[r2SCAN] Au₂ZnO₄ [Fd3̄m] (remark: doubtful): average distance from the Au site to its 6 nearest neighbors = 2.208 angstrom
[PBEsol] AuCuSnTe3 [P21/m]: average distance from the Au site to its 6 nearest neighbors = 2.848 angstrom